Calculated properties

Formula	Symmetry	System	Theory	Shortest sulfur-ruthenium distance [Å]	off-center displacement of S [Å]
Ru	P63/mmc, no. 194	Al_Ru–S_Ru defect pair, cell with 96 lattice sites, actual separation 3.02 Å, nominal site separation 2.65 Å, 2 mutual host neighbours	r²SCAN	2.35	0.49